Computed values

[r2SCAN+rVV10] Y3Ag3Sb4 (space group I-43d): density = 7.41 g/cm³, energy above competing phases = 121 meV/atom, cohesive energy = 4.10 eV/atom
[rev-vdW-DF2] ZrAgBi (space group P4/nmm): density = 9.64 g/cm³, states at Fermi level = 0.629 per eV per atom
[r2SCAN+U] Bi2MnO4 (space group P4_2/mbc): density = 7.46 g/cm³, energy above competing phases = 24 meV/atom
[r2SCAN+rVV10] W2TeSeS2 (space group Amm2): density = 8.44 g/cm³, energy above competing phases = 22 meV/atom, cohesive energy = 5.31 eV/atom
[r²SCAN] Cs4MgBi2 (space group I4/mcm): density = 4.60 g/cm³, energy above competing phases = 92 meV/atom, cohesive energy = 1.75 eV/atom, states at Fermi level = 0.66 per eV per atom
[r²SCAN] Ba2Au3Zn (space group Fmmm): density = 9.14 g/cm³, energy above competing phases = -1 meV/atom, cohesive energy = 3.35 eV/atom, states at Fermi level = 0.67 per eV per atom
[rev-vdW-DF2] WN2H2 (space group P-3m1): density = 8.40 g/cm³, energy above competing phases = 248 meV/atom, states at Fermi level = 0.23 per eV per atom
[r2SCAN+rVV10] Na4TeI2 (space group I4/mmm): density = 3.38 g/cm³, cohesive energy = 2.66 eV/atom
[r²SCAN] ScNbSe2 (space group P-6m2): density = 6.52 g/cm³, energy above competing phases = 229 meV/atom, cohesive energy = 5.11 eV/atom, states at Fermi level = 0.23 per eV per atom
[r2SCAN+U] ZnCrTeO6 (space group P4_2nm): density = 6.00 g/cm³, energy above competing phases = 42 meV/atom
[r²SCAN] CaNi3O6 (space group Cmmm): density = 5.33 g/cm³, cohesive energy = 4.73 eV/atom, states at Fermi level = 0.138 per eV per atom
[r²SCAN] ScAsS (space group P4/nmm): density = 4.23 g/cm³, energy above competing phases = 161 meV/atom, cohesive energy = 4.70 eV/atom, states at Fermi level = 0.35 per eV per atom